DFT results

The Sb_Si–Si_i pair in Si (charge 0, spin 1/2, about Cs symmetry, nucleus: Si with 4 Si at 2.33 to 2.36 Å, 5.25 Å from the atom with the most spin, mean of 2 alike) was studied in r2SCAN on HSE06 geometries, where its site spin magnetisation (Voronoi-cell integration) equals 0.015 electrons.
Within PBEsol on HSE06 geometries, Fe_Si in beta-N4Si3 (charge -2, spin 2, about Cs symmetry, nucleus: Si with 4 N at 1.65 to 1.75 Å, 3.08 Å from the atom with the most spin) is found to have a site spin magnetisation (Voronoi-cell integration) of 0.016 electrons.
The N_O–Vac_O pair in monoclinic HfO2 (charge 0, spin 1/2, on the O site with 4 Hf at a mean 2.20 Å and the O site with 3 Hf at a mean 2.08 Å, about C1 symmetry, nucleus: Hf with 5 O at 2.05 to 2.25 Å and 1 N at 2.08 Å, 3.44 Å from the atom with the most spin) was studied in DFT-HSE06, where its site spin magnetisation (Voronoi-cell integration) equals 0.172 electrons, its s contribution to the site's PAW-sphere spin magnetisation equals 0.001 electrons, its net p-electron spin within the atom's projector augmented-wave sphere equals 0.004 electrons and its d-orbital spin population in the atom's PAW sphere equals 0.077 electrons.
B_C in 4H-CSi (4H polytype, charge 0, spin 1/2, on the quasi-cubic site of C, about C1 symmetry, nucleus: Si with 3 C at 1.89 to 1.90 Å and 1 B at 1.92 Å, 1.92 Å from the atom with the most spin, mean of 2 alike) was studied in DD-PBE0 on HSE06 geometries, where its site spin magnetisation (Voronoi-cell integration) equals 0.003 electrons.
Within DFT-HSE06, Vac_N in GaN (charge 0, spin 1/2, about Cs symmetry, nucleus: Ga with 4 N at 1.94 to 1.95 Å, 5.57 Å from the atom with the most spin, mean of 4 alike) is found to have a site spin magnetisation (Voronoi-cell integration) of 0.006 electrons, a s contribution to the site's PAW-sphere spin magnetisation of 0.003 electrons, a net p-electron spin within the atom's projector augmented-wave sphere of 0.003 electrons and a d-orbital spin population in the atom's PAW sphere of 0.001 electrons.
Within DFT-HSE06, the F_O–P_Si pair in α-quartz O2Si (charge +1, spin 1/2, about C1 symmetry, nucleus: F with 1 Si at 1.59 Å, part of the defect, 2.87 Å from the atom with the most spin) (remark: this charge is never the stable one) is found to have a site spin magnetisation (Voronoi-cell integration) of 0.001 electrons.
Within r2SCAN on HSE06 geometries, Vac_O in zircon-type HfO4Si (charge -1, spin 1/2, about Cs symmetry, nucleus: Si with 3 O at 1.69 Å, 2.91 Å from the atom with the most spin) (remark: this charge is never the stable one) is found to have a site spin magnetisation (Voronoi-cell integration) of 0.091 electrons.